DFT results

| formula | space group | method | result | experiment |
|---|---|---|---|---|
| MnIrCl6 | C2 | r2SCAN+U+rVV10 | m(Mn) 4.33 μB; m(Ir) -0.37 μB | - |
| rhombohedral LaNiO3 | - | r²SCAN | m(Ni) 0.98 μB | - |
| rhombohedral Mn(CO3)2 | No. 148 | r2SCAN+U+rVV10 | m(Mn) 2.72 μB | - |
| rhombohedral Ag2RhCl6 | No. 148 | r2SCAN+rVV10 | m(Ag) 0.16 μB; m(Rh) 0.15 μB; m(Cl) 0.07 μB | - |
| tetragonal HfTaMn2 | No. 123 | r²SCAN | m(Hf) -0.13 μB; m(Ta) -0.19 μB; m(Mn) 0.55 μB | - |
| SrTiVO5 | C2/c | r²SCAN | m(Ti) 0.10 μB; m(V) 0.65 μB | - |
| trigonal Cr3SeBr7 | No. 156 | r2SCAN+U+rVV10 | m(Cr) 2.97 μB; m(Se) -0.24 μB | - |
| tetragonal Sr4Fe3RuO12 | No. 123 | r²SCAN | m(Ru) -1.33 μB | - |
| tetragonal WO2 | No. 136 | r2SCAN+U | m(W) 1.01 μB | - |
| monoclinic Ag2IrF8 | No. 12 | r2SCAN+rVV10 | m(Ag) 0.37 μB; m(Ir) 0.83 μB | - |
| orthorhombic LaCo5 | No. 74 | r²SCAN | m(La) -0.25 μB | - |
| MnAu4 | I4/m | r²SCAN | m(Mn) 4.29 μB | ordered moment 4.15 μB (for Mn, ordered alloy) |
| rhombohedral EuGa2I6 | No. 146 | r2SCAN+rVV10 | m(Eu) 6.93 μB | - |
| quadruple perovskite SrCu3Fe4O12 | No. 204 | r²SCAN | m(Cu) -0.50 μB; m(Fe) 3.16 μB; m(O) 0.07 μB | - |
| Ba3Mn2WO9 | P-3m1 | r²SCAN | m(Mn) 3.41 μB | - |
| NaV3Br8 | R-3m | r2SCAN+U+rVV10 | m(V) 2.39 μB | - |
| trigonal Li2PaBr6 | No. 162 | r2SCAN+rVV10 | m(Pa) 0.97 μB | - |
| rhombohedral AlVF6 | No. 148 | r2SCAN+U | m(V) 1.55 μB | - |
| tetragonal FeSnRuO6 | No. 102 | r²SCAN | m(Fe) 3.80 μB; m(Ru) -1.47 μB | - |
| tetragonal PuSnOSe2 | No. 129 | r2SCAN+rVV10 | m(Pu) 4.10 μB; m(O) -0.05 μB | - |
| tetragonal BiMn(AsO4)2 | No. 119 | r2SCAN+U | m(Mn) 4.27 μB | - |
| brownmillerite-type Ca2MnGaO5 | No. 46 | r²SCAN | m(Mn) 3.29 μB | - |
| orthorhombic AgAl4Se7 | No. 31 | r2SCAN+rVV10 | m(Ag) 0.05 μB | - |
| BaCoSi | P4/nmm | r2SCAN+rVV10 | m(Ba) 0.05 μB | - |
| monoclinic TiV3O8 | No. 8 | r²SCAN | m(Ti) 0.05 μB | - |
| BaSrGa | I4mm | r2SCAN+rVV10 | m(Ba) 0.04 μB; m(Ga) -0.05 μB | - |
| cubic perovskite BaVO3 | - | r²SCAN | m(V) 0.87 μB; m(O) -0.04 μB | - |
| rhombohedral Sr3NiRhO6 | No. 167 | r²SCAN | m(Ni) 1.52 μB; m(Rh) -0.42 μB | - |
| triclinic FeH10C8O12 | No. 2 | r2SCAN+U+rVV10 | m(Fe) 3.50 μB | - |
| triclinic KHg2RuBr8 | No. 2 | r2SCAN+rVV10 | m(Ru) 0.77 μB | - |
| orthorhombic BiMoO4 | No. 63 | r2SCAN+U | m(Mo) 0.64 μB | - |
| monoclinic TiV3O9 | No. 15 | r²SCAN | m(Ti) 0.09 μB | - |